Simulation summary

1. aminated monoclinic HfO₂(001) with 3.8 × 10¹⁴ cm⁻² bridging NH₂ and 3.8 × 10¹⁴ cm⁻² bridging OH, surface Hf atom (bonded to 5 O, and to O of the adsorbate; 1.4 Å below the adsorbate-free surface's top heavy atom) beside reacted atomic O (turned into H2NO (with NH2 from the slab, on Hf)), at a coverage of 0.95/nm²: r2SCAN+rVV10 (remark: the surface is metastable, as it has a lower form; other products may be lower) d_min(Hf–O) 1.97 Å, maximum Hf–O bond length 2.19 Å, Hf–O(ads) bond length 2.11 Å